First-principles data

compound  system  functional  remark  Arrhenius activation energy of the surface reaction starting from the adsorbed state at 250 °C [eV]  log10 of the prefactor of the reaction from the adsorbed state in s⁻¹ at 250 °C  log10[k(250 °C)/s⁻¹] for the adsorbed precursor state reacting  log10 of the rate constant of the reverse reaction in s⁻¹ at 250 °C  lg of the reactive collision probability at the surface at 250 °C
chlorinated (1̄11) surface of monoclinic HfO₂ with terminal and bridging Cl coverages of 2.3 and 6.9 nm⁻², respectively  reaction Cl* + HfCp(NMe2)3 → NMe2* + Hf(C5H5)Cl(NMe2)2 (HfCp(NMe2)3 = (cyclopentadienyl)tris(dimethylamido)hafnium), cell footprint 1.31 nm², gas pressure set to 10 Pa  transition-state theory on r2SCAN+rVV10  this method missed its lab check on sticking probabilities; includes the strain of a crowded layer  1.94  10.9  -7.7  -6.5  -20.6